| Compound | Space group | Functional | Remark | Mixing energy relative to ScAl₃ and ZrAl₃ in the Pm3̄m structure [meV atom⁻¹] |
|---|---|---|---|---|
| Al₉Sc₂Zr | P3̄m1, trigonal | r²SCAN | doubtful | -3.176 |